Within r²SCAN on HSE06 geometries, P on Ga's site in zinc-blende GaP (F-43m) (charge -1, spin 1/2, about C3v symmetry, nucleus: P with 1 P at 2.29 Å and 3 Ga at 2.35 to 2.36 Å, 2.29 Å from the atom with the most spin, mean of 3 alike) is found to have a Voronoi spin population of the atom of 0.131 electrons.

Lu-doped antipolar orthorhombic Pbca ZrO2 with 6.25% Lu on the cation sites and 1.56% charge-compensating O vacancies on the O sites (+2% biaxial strain relative to the polar phase's (111) plane, lowest-energy orientation for this phase, one Zr30Lu2O63 SQS cell) was studied in r²SCAN+rVV10, where its mean qB(Lu) equals 2.21 e, its mean qB(Zr) equals 2.69 e and its mean qB(O) equals -1.35 e.

A germanium–germanium defect pair (Ge_{Al}–Ge_{Al}) in alpha-alumina (charge +1, spin 1/2, about C3 symmetry, nucleus: O with 4 Al at 1.85 to 1.97 Å, 4.19 Å from the atom with the most spin, mean of 3 alike) was studied in HSE06 (remark: this charge is never the stable one), where its ¹⁷O principal hyperfine coupling constant (smallest in magnitude) equals -3.50 MHz, its ¹⁷O A-tensor eigenvalue of intermediate magnitude equals -3.55 MHz, its principal component of A(¹⁷O) with the largest absolute value equals -5.30 MHz and its core-polarization contribution to the ¹⁷O isotropic hyperfine coupling constant equals 0.32 MHz.

An yttrium–hydrogen defect pair (Y_{Hf}–H_{i}) in monoclinic hafnium oxide (charge +1, spin 1/2, about C1 symmetry, nucleus: Y with 7 O at 2.16 to 2.39 Å, part of the defect, 2.39 Å from the atom with the most spin) was studied in HSE06 (remark: the isotropic part lacks core polarization), where its ⁸⁹Y isotropic hyperfine coupling constant equals 2.63 MHz and its ⁸⁹Y uniaxial hyperfine constant (A∥ − a_iso)/2 equals -0.09 MHz.

An arsenic–lithium defect pair (As_{N}–Li_{Ga}) in wurtzite gallium nitride (P63mc) (charge -2, atom: As with 1 Li at 2.26 Å and 3 Ga at 2.26 Å, part of the defect) was studied in PBEsol ΔSCF on r²SCAN geometries (remark: such values missed their lab check), where its As 3d core-level binding energy shift relative to substitutional As on the Ga site in charge state +2 equals -6.03 eV.

Within DD-PBE0 on HSE06 geometries, substitutional selenium on the nitrogen site in β-silicon nitride (P63/m) (charge -2, spin 1/2, on the N site with 3 Si at a mean 1.74 Å, about C1 symmetry, nucleus: Si with 3 N at 1.78 to 1.81 Å and 1 Se at 2.33 Å, with the most spin) (remark: this charge is never the stable one) is found to have a Voronoi spin population of the atom of 0.348 electrons.

Within r2SCAN, Sn on Ga's site next to Zn on Ga's site in zinc-blende GaAs (F-43m) (in its lowest form at each charge) is found to have a P_min (q = 0), lowest principal value of the elastic dipole tensor Pij (P > 0 for expansion) of 4.5 eV, a middle principal value of the elastic dipole tensor Pij at q = 0 (positive = expands the crystal) of 4.6 eV and a highest principal component of the elastic dipole tensor, P_max (charge state 0, positive for expansion of the host) of 4.8 eV.

Within r²SCAN+rVV10, a P-3m1 hexagonal La2O3 (0001) film, free-standing, 4 cation layers (indexed on a 3.9 × 3.9 × 6.1 Å cell, 2×2 supercell, 2 extra O per face bound as peroxide, per 53 Å² cell) (remark: not checked against measurements) is found to have an average net cation charge from Bader analysis in cation layer 1 from the surface, mean of both surfaces of 2.10 e and an average net cation charge from Bader analysis in cation layer 2 from the surface, mean of both surfaces of 2.10 e.

Within PBEsol, the surface step with line direction [011] on the (100) plane of nickel (Ni) (Fm-3m) (no reconstruction, monolayer-high, from the (5 -1 1) vicinal surface with 6.1 Å wide terraces) (remark: such dipoles came out smaller than the few measured ones) is found to have a step-induced dipole moment μ per edge repeat (μ > 0 lowers the work function) of 0.073 D.

Platinum diffusion by exchange with a vacancy in niobium trialuminide (NbAl3) (I4/mmm) (Al-site substitutional–vacancy pair, vacancy also on the Al site) was studied in optB86b-vdW on r²SCAN geometries (remark: the same calculation in r2SCAN missed its lab check), where its Ea for diffusion at constant cv equals 2.27 eV.

acetic acid-induced Zr–O scission in Zr(OH)3-OZr(OH)3 (a cluster mimicking ZrO2) in aqueous medium (3 added explicit waters, c(etchant) = 1 mol/L, via initial addition of the new group to the metal) was studied in PBE0-D3(BJ)/SMD//B3LYP-D4 (remark: this method missed its lab check; in ωB97M-V/SMD it lies below a neighboring minimum, so is no barrier from that side; includes the metal's uptake of water; the metal may hold too few waters; forms with a further bridge, which can be much lower, were left out), where its G_rel of the 2nd TS (H transfer, 25 °C, reference: reactants at infinite separation) equals -65.3 kJ/mol.

An ordered alloy formed by replacing 1 out of every 16 Si atoms with N in silicon (Si) (Fd-3m) (cell formula Si15N, SG R3m, charge 0, tensile axis [111], other σij = 0) was studied in r2SCAN (remark: run without spin, though a magnetic state lies lower at the highest stress; the cell distorts with no load, and only one orientation of that was followed), where its ε_trans (⊥ load, ⊥ [1-10]) at ε_axial = +1% equals -0.1 %, its ε_trans (⊥ load, ⊥ [1-10]) at ε_axial = +2.5% equals -0.4 %, its ε_trans (⊥ load, ⊥ [1-10]) at ε_axial = +5% equals -0.7 %, its ε_trans (⊥ load, ⊥ [1-10]) at ε_axial = +7.5% equals -0.9 %, its ε_trans (⊥ load, ⊥ [1-10]) at ε_axial = +10% equals -1.2 % and its ε_trans (⊥ load, ⊥ [1-10]) at ε_axial = +12.5% equals -1.3 %.

Within r²SCAN+rVV10, Al3 supported on trimethylsilylated α-cristobalite SiO2(101) with OSiMe3 and OH surface densities of 2.4 and 2.4 nm⁻², respectively (remark: this method missed its lab check; reactions weren't searched for, so a lower one may exist) is found to have a relative energy of the surface-bond-cleaving geometry versus the lowest-lying intact geometry of -2.28 eV.

Be migration along the Σ5 (310)[001] symmetric tilt grain boundary in fcc Rh was studied in PBEsol (remark: the same calculation in r2SCAN missed its lab check), where its migration energy of the Be–vacancy pair on Rh sites along [001] equals 0.85 eV, its migration energy of the Be–vacancy pair on Rh sites along [1-30] equals 1.10 eV, its beryllium interstitial or interstitialcy migration barrier in the [001] direction equals 1.68 eV and its beryllium interstitial or interstitialcy migration barrier in the [1-30] direction equals 1.73 eV.

Within PW6B95-D3(BJ)//ωB97X-D3(BJ), the gas-phase protolysis Ir(CH2CHCHCH2)Cp + HCl → Ir(CH2CHCHCH2)Cl + CpH (remark: the same calculation in ωB97M-V missed its lab check on transition metals' reaction enthalpies) is found to have a reaction enthalpy ΔHr (298 K) of 109.0 kJ/mol.

Substitutional germanium on the antimony site in Al2SbAs (P-4m2) (atomically ordered alloy) was studied in DD-RSH-CAM (remark: not converged with the cell's size; spin-orbit coupling matters here, and is left out; this method missed its lab check), where its charge-state transition level (−/0) referenced to the VBM equals 0.29 eV and its charge-state transition level (−/0) under the CBM equals 1.13 eV.